DFT results

crystal & space group & case & theory & remark & result \\
\hline
tetragonal TaTiNb$_4$Ge$_4$ & P4/m & - & rMS-RPBEl & - & DOS near E$_F$ (about ±0.4 eV) 0.498 states/eV per atom \\
tetragonal Sr$_5$Si$_2$As & I4/mcm & neutral As self-interstitial, 32-atom supercell, referenced to the pure elements & DFT-HSE06 & doubtful: it includes the strain energy of another functional's geometry & formation energy -0.98 eV \\
Ca2GdO3 & C2/m & Lu substituting for Gd, 1 in 4 & DFT-PBEsol & - & a-axis length 5.819 Å; b-axis lattice constant 3.360 Å; cell length c 8.316 Å; average distance from the dopant site to its 6 nearest neighbors 2.309 Å; change in average atomic volume -1.125 % \\
cubic Ni$_2$SnS$_4$ & Fd$\bar{3}$m & - & PET-OMat-S (machine-learned potential) & - & formation enthalpy -0.28 eV/atom \\
rhombohedral Al$_7$P$_3$AsSb$_3$ & R3m & N incorporated on the P sublattice (site 2 of 3), substitution level 1/9 & DFT-PBEsol & doubtful: it relaxed to a cell whose proportions differ from the given one's by over 8% & computed E$_{LUMO}$ − E$_{HOMO}$ 0.000 eV \\
Cd5SSeTe3 & Cm & (010) surface, 8.9 Å film & HISS & - & computed energy gap 2.58 eV \\
orthorhombic SrAu$_2$SiSe$_4$ & I222 & (010) surface plane, 11.6 Å thick film & DFT-r2SCAN & - & ionization potential 5.42 eV \\
orthorhombic Sc$_3$IrO$_7$ & C222$_1$ & neutral O-site vacancy (site 4 of 5), supercell of 44 atoms & DFT-r2SCAN & not the ground state & M$_{tot}$ per cell 6 Bohr magnetons; largest single-site spin moment (m$_{max}$) 0.860 Bohr magnetons \\